{"compound": "GePb₃S₈Se₂Sn₈Te₂", "space_group": "Cm", "method": "HSE06", "remark": "doubtful: it includes the strain energy of another functional's geometry", "enthalpy of mixing ΔH_mix from the Cm end members Pb₂Sn₄S₄TeSe and Ge₂Sn₄S₄TeSe [meV per atom]": -2.014}